Computed values

At the DFT (r2SCAN) level, Mo2MnGaN in P4/mmm shows a (ρλ)_max (worst transport axis) of 14.1 ×10⁻¹⁶ Ω m² and a spin polarisation of the current of -12 %.
According to DFT (r2SCAN), Co3Te2Se2 in C2/m has a (ρλ)_max (worst transport axis) of 95.3 ×10⁻¹⁶ Ω m².
According to DFT (r2SCAN), Rh8PdPt2 in C2/m has a (ρλ)_max (worst transport axis) of 5.52 ×10⁻¹⁶ Ω m².
According to DFT (r2SCAN), Ca3In12Sn in P4/mmm has a (ρλ)_max (worst transport axis) of 23.4 ×10⁻¹⁶ Ω m².